Simulation summary

amorphous Si3N4 with 4.3 NH2 and 4.3 NH per nm², reaction N-H* + MoO2Cl2 → N-MoO2Cl* + HCl at a full inhibitor layer of pivalic acid (bound by tBuCOOH + NH2* → C5H9O2* + NH3; 3.4 per nm²), less one molecule per cell,, 1.16 nm² cell | r2SCAN+rVV10 (remark: one patch of a glass that a learned potential made; the slab has a lower form) | QTAIM charge of the reacting H atom at the transition state: 0.40 e | QTAIM charge of the reacting Mo atom at the transition state: 2.54 e | QTAIM charge of the reacting Cl atom at the transition state: -0.52 e
an adlayer of NO on Al/Sc-terminated Al3Sc(111), 1.16 nm² cell | RPBE//rev-vdW-DF2 (remark: not checked against measurements) | average binding energy per adsorbate at 0.9 per nm², with negative meaning bound: -2.42 eV | average binding energy per adsorbate at 3.4 per nm², with negative meaning bound: -2.46 eV